First-principles data

When an Ag-for-Ga substitution in beta-Ga2O3 (charge 0, spin 1, on the Ga site with 6 O at a mean 2.00 Å, about Cs symmetry, nucleus: O with 3 Ga at 1.87 to 2.08 Å and 1 Ag at 2.12 Å, 2.12 Å from the atom with the most spin) is calculated with DFT-HSE06, the p contribution to the site's PAW-sphere spin magnetisation is 0.163 electrons.

We ran DFT-HSE06 on Fe on Ga's site next to Zn on Ga's site in wurtzite GaN (P63mc) (charge 0, spin 2, about C1 symmetry, nucleus: N with 1 Fe at 1.95 Å and 3 Ga at 1.95 to 1.97 Å, 1.95 Å from the atom with the most spin) and found that its p contribution to the site's PAW-sphere spin magnetisation is 0.097 electrons.

We ran DFT-HSE06 on a N-for-O substitution adjacent to a Zr-for-Hf substitution in polar orthorhombic HfO2 (No. 29) (charge 0, spin 1/2, on the O site with 3 Hf at a mean 2.10 Å, about C1 symmetry, nucleus: O with 3 Hf at 2.04 to 2.14 Å, 2.81 Å from the atom with the most spin) (remark: the electron may be partly the host's own) and found that its p contribution to the site's PAW-sphere spin magnetisation is 0.019 electrons.

We ran DFT-HSE06 on an In-for-Zn substitution adjacent to a N-for-O substitution in zincite (ZnO) (charge +1, spin 1/2, about C1 symmetry, nucleus: O with 4 Zn at 1.97 to 1.99 Å, 3.12 Å from the atom with the most spin) and found that its p contribution to the site's PAW-sphere spin magnetisation is 0.039 electrons.